DFT results

- initially bare Mo(110), after adsorbing 10.7 Br per nm², 0.84 nm² cell: r²SCAN+rVV10 (remark: from a provisional projection) mean ICOHP for Br-Mo pairs where the added Br binds to 3 Mo -2.24 eV, mean ICOBI per Br–Mo bond, added Br with 3 Mo neighbours 0.35